DFT results

- Ni10Si3O16 (R-3m): DFT-HSE06 calculated E<sub>g</sub>^dir 4.59 eV
- RbAsP2O7 (C2): DFT-HSE06 calculated E<sub>g</sub>^dir 6.40 eV, calculated electronic band gap E<sub>g</sub> with SOC included 6.31 eV
- BaF<sub>5</sub>Sb (P4/nmm): DFT-HSE06 calculated E<sub>g</sub>^dir 6.31 eV, calculated electronic band gap E<sub>g</sub> with SOC included 6.20 eV
- Hf<sub>11</sub>N<sub>24</sub>Zr<sub>7</sub> (Amm2): DFT-HSE06 calculated E<sub>g</sub>^dir 0.99 eV, calculated density 9.72 g/cm³, E<sub>compound</sub> − E<sub>competing</sub> phases 26 meV atom⁻¹
- Dy6ZnTiO12 (Cm): DFT-HSE06 (remark: 4f levels left out) calculated E<sub>g</sub>^dir 5.24 eV, calculated electronic band gap E<sub>g</sub> with SOC included 5.14 eV
- Cd2SnGe3Te4Se2 (R3m): r2SCANh calculated E<sub>g</sub>^dir 1.27 eV, calculated electronic band gap E<sub>g</sub> with SOC included 1.06 eV, calculated density 5.87 g/cm³, E<sub>compound</sub> − E<sub>competing</sub> phases 51 meV atom⁻¹
- AcAlO<sub>3</sub> (Pm-3m): DFT-HSE06 calculated E<sub>g</sub>^dir 5.59 eV
- LiN<sub>4</sub>TiVZn (Pc): DFT-r2SCAN calculated E<sub>g</sub>^dir 1.22 eV